First-principles data

r²SCAN+rVV10 run on triclinic RbAlBr6 (space group P1, No. 1) finished: rubidium 4p occupation number per atom = 6.0, centre of gravity of the occupied Rb 4p states with respect to the top of the valence band = -9.35 eV, aluminum 3p occupation number per atom = 1.6, bromine 4p occupation number per atom = 5.3, centre of gravity of the occupied Br 4p states with respect to the top of the valence band = -1.49 eV
r2SCAN run on orthorhombic NaInOS (space group Pmc21, No. 26) finished: electron effective mass along a = 0.28 m_0, me*[001] = 0.34 m_0, electron effective mass along the b axis = 0.36 m_0